First-principles data

Q: What does r2SCAN on r2SCAN+rVV10 geometries give for a surface Ru atom (bonded to H and 9 Ru; level with the adsorbate-free surface's top heavy atom; one of 3 alike) beside the adsorbed product of the step Pt(MeCp)Me3 → C9H15Pt* + H* (Pt(MeCp)Me3 dissociates at a C-H bond of the ring's methyl) on bare (0001)-oriented ruthenium surface (surface coverage 0.99 nm⁻²) (remark: the product may have lower forms)?
A: The ground-state Bader charge of Ru is 0.00 e, the final-state Bader charge of Ru, including the core-hole charge is -0.28 e and the range of initial-state Ru 3d5/2 core-level shifts among like atoms (max − min) is 0.07 eV.